Sc2MgO (space group R-3m) by r2SCAN => incompressibility 81 GPa
Fe3NiN (space group Pm-3m), (310) surface by r2SCAN => γ_surf 1.84 J/m²
Gd4Te7 (space group P-4m2) by r2SCAN with spin-orbit coupling, self-consistent => MCA constant K from self-consistent r2SCAN calculations -0.75 MJ/m³, magnetocrystalline anisotropy energy (MAE) per magnetic atom from self-consistent r²SCAN calculations -0.402 meV
orthorhombic Li3AlF6 by r2SCAN => ρ 2.87 g/cm3, energy above the convex hull of competing phases -21 meV atom⁻¹, atomization energy per atom 4.83 eV/atom
NbV2O6 (space group P42/mnm) by HSE06 => calculated min. direct gap 0.95 eV
MgFeCrO4 (space group Imma) by r2SCAN+U+rVV10 => cell volume per atom 10.5 Å3/atom
SnSe3 (space group P21/m) by r2SCAN+rVV10 => E_f -0.18 eV/atom
AcAg2Bi2 (space group P4/nmm) by r2SCAN+rVV10 => E_f -0.39 eV/atom